crystal; symmetry; case; functional; remark; result
V7Rh; Im-3m, cubic; Fe(Rh), 1 in 4; r²SCAN+rVV10; -; DOS within ~0.4 eV of E_F 1.182 states/eV per atom
Ba2SrCaBi2; P-4m2, tetragonal; -; PET-OMat-S (machine-learned potential); -; "VRH shear modulus G 12.40 GPa; VRH Young's modulus 31.25 GPa; mixing energy relative to BaCaBi and BaSrBi in the P4/nmm structure 2.885 meV per atom; ν_H 0.260; longitudinal acoustic velocity (polycrystalline average) 2.658 km s⁻¹; v_t (polycrystal) 1.514 km s⁻¹"
GaAl3BAs5; Imm2; (100) surface, 7.7 Å film; r2SCAN meta-GGA; -; surface energy γ 0.77 J/m^2
potassium manganese chloride; P4/mbm, tetragonal; (100) surface plane, 3.4 Å film; HSE06 hybrid DFT; not the ground state; magnetic moment per atom 1.00 Bohr magnetons per atom